DFT results

[PBEsol] α-cristobalite SiO2(101) with 4.9 single silanols per nm², band of the rock of CH3 bonded to C (mixed with the C-C stretch of CH3 bonded to C; the 2nd highest in wavenumber of 3 such; one mode per cell) at the reacting site after the step O-H* + SiMe3(OEt) → O-SiMe2(OEt)* + CH4, 1.6 nm² cell (remark: such values missed their lab check in r2SCAN+rVV10; the product may have lower forms): harmonic wavenumber = 1094 cm-1